DFT results

hydroxyl-covered anatase TiO2(001) with a terminal OH density of 4.7 × 10¹⁴ cm⁻², O atom (in ClMoO2; bonded to Mo; accepting an H bond from O) of the adsorbed product of the step O-H* + MoO2Cl2 → O-MoO2Cl* + HCl, coverage 0.78 per nm²; r2SCAN+rVV10 (remark: the real surface's full reconstruction is left out; the product may have lower forms); interatomic distance between bonded O and Mo atoms: 1.68 Å; length of the hydrogen bond accepted from oxygen, measured between H and the acceptor: 1.98 Å; z − z(top heavy atom of the adsorbate-free surface): 1.4 Å